Calculated properties

Q: What does r2SCAN on HSE06 geometries give for the Al_Si–P_Si pair in hafnon (hafnium silicate) (charge +1, spin 1/2, about Cs symmetry, nucleus: O with 1 Al at 1.81 Å and 2 Hf at 2.20 to 2.33 Å, with the most spin) (remark: in a test radical the isotropic part was over 25% off the all-electron value)?
A: The ¹⁷O isotropic hyperfine coupling constant is -81.8 MHz and the anisotropic part b of the ¹⁷O hyperfine interaction (A∥ = a_iso + 2b) is -103 MHz.